An S atom (bonded to 3 Ir of the surface) of reacted COS (split into CO (on Ir) and S (on Ir)) on bare Ir(111) (coverage 0.98 per nm²) was studied in PBEsol ΔSCF on r2SCAN+rVV10 geometries (remark: not checked against measurements; other products may be lower), where its BE(S 2p3/2) + Φ(adsorbate-free surface) − BE(S 2p3/2, S bonded to C in COS gas) equals -2.89 eV.

Within PBEsol ΔSCF on r2SCAN+rVV10 geometries, an S atom (in C4H4S; bonded to C, and to 2 Ru of the surface) of reacted thiophene (rearranged) on bare Ru(0001) (coverage 0.99 per nm²) (remark: not checked against measurements; other products may be lower) is found to have a core-level S 2p3/2 binding-energy shift (relative to S bonded to 2 C in gaseous thiophene, after adding the adsorbate-free surface's work function) of -2.23 eV.